Simulation summary

At the DFT-r2SCAN level, CaCuAuSn2 (P2/c) (2 + 2 superlattice) shows a formation energy of -0.42 eV per atom. At the DFT-r2SCAN level, TiAu$_2$ intermetallic (I4/mmm) shows a formation energy of -0.49 eV per atom. At the r²SCAN+D3(BJ) level, a 2D slab of lutetium oxybromide (bilayer, one layer rotated by 180°, Br directly above O) shows a binding energy of the two layers of 0.251 J/m². At the DFT-r2SCAN level, ordered Mg$_{0.5}$Cd$_{0.5}$S (I$\bar{4}$2d) shows a hole mass (harmonic mean over directions) of 0.574 m_e.